First-principles data

## PbSnO2 (space group P4mm)
SevenNet-l3i5+D3(BJ) (machine-learned potential) results
ΔH_f: -1.28 eV per atom

## Zr₂Hf₂CN₃ (space group R-3m)
SCAN results
remark: doubtful: it includes the strain energy of another functional's geometry
ΔH_f: -1.80 eV per atom

## PbSi₃C₄ (space group R3m)
SevenNet-0 (machine-learned potential) results
ΔH_f: 0.88 eV per atom

## NbNO₅ (space group P4/nmm)
MACE-MPA-0 (machine-learned potential) results
ΔH_f: -1.16 eV per atom